Simulation summary

Formula; Space group; Method; Remark; Calculated band gap [eV]; measured
NaSrAs; P-62m; hybrid DFT (HSE06); -; 1.6; -
AcBiSe; P4/nmm; r2SCAN+rVV10; -; 0.0; -
MgBeSi2N4; I-4; hybrid DFT (HSE06); -; 4.6; -
C14S4F8; P21/c; GW (G0W0 from r2SCAN); -; 4.5; -
Sm3GaO6; Cmc21; hybrid DFT (HSE06); 4f levels left out; 5.3; -
Li2CaGeO4; I-42m; hybrid DFT (HSE06); -; 6.2; -
AuGaI4; I-4; DD-r2SCANH with spin-orbit coupling; -; 3.0; -
α-GeSe; Pnma; an optimally tuned hybrid with spin-orbit coupling; -; 1.4; band gap 1.16 eV (orthorhombic)
Li2PbGeS4; I-42m; DFT (r2SCAN); -; 2.6; band gap 2.41 eV (tetragonal)
HgCdTeS; R3m; hybrid DFT (HSE06); without spin-orbit coupling; 0.3; -
Ruddlesden–Popper Sr3Zr2O7; Cmc21; G0W0 with spin-orbit coupling; -; 6.0; -
BeAlH5; P21; hybrid DFT (HSE06); -; 4.8; -